{"compound": "Rb5Na2Ag8V5O20", "space_group": "I-4", "method": "r2SCAN+rVV10, without spin-orbit coupling, averaged at 300 K, over all directions", "mean hole mass [mₑ]": 1.72}
{"compound": "intermetallic ScNi₃ (1 1 1)", "space_group": "Cmcm", "method": "r2SCAN", "surface energy [J/m2]": 2.08}
{"compound": "Mn3Pd2", "space_group": "C2/m", "system": "face: (1 0 0)", "method": "RPBE", "remark": "on (100)", "potential of zero charge in RPBE [V]": -1.77, "double layer's capacitance in RPBE [μF/cm²]": 24.5}
{"compound": "NaHTeOF₆", "space_group": "P1", "method": "r2SCAN+rVV10", "shear modulus [GPa]": 8, "Young's modulus [GPa]": 20}
{"compound": "intermetallic Ti₇Pd₁₁In₂", "space_group": "Imm2", "method": "r2SCAN", "density [g/cm³]": 9.09, "energy above competing phases [meV/atom]": 9, "cohesive energy [eV/atom]": 4.74, "states at Fermi level [per eV per atom]": 0.74}
{"compound": "In₂V₂O₇ (indium vanadium oxide)", "space_group": "C2/m", "method": "r2SCAN+U", "formation energy [eV/atom]": -2.20}
{"compound": "Cs₂LuYSi₂S₈", "space_group": "P2₁", "method": "PBEsol, at the excited state's structure", "depth of Ce³⁺'s 5d level below the conduction band [eV]": 0.62}
{"compound": "Ti₃MoGe₄Sb₄", "space_group": "C2/m", "method": "r2SCAN", "density [g/cm³]": 7.59, "energy above competing phases [meV/atom]": 1, "cohesive energy [eV/atom]": 4.15, "states at Fermi level [per eV per atom]": 0.31}
{"compound": "LiCuSc₂Se₄ (lithium copper scandium selenide)", "space_group": "Pm", "method": "r2SCAN+rVV10", "density [g/cm³]": 4.64, "energy above competing phases [meV/atom]": 38, "cohesive energy [eV/atom]": 4.64}
{"compound": "Sn₃Ge₁₉Si₄", "space_group": "R3", "method": "HSE06", "theoretical band gap [eV]": 0.86}
{"compound": "Ca₃CdZnAs₂S₂", "space_group": "R-3m", "method": "HSE06", "theoretical least direct gap [eV]": 1.52}
{"compound": "HgCrO₄ (mercuric chromate)", "space_group": "P2₁/c", "method": "HSE06", "theoretical band gap [eV]": 3.00}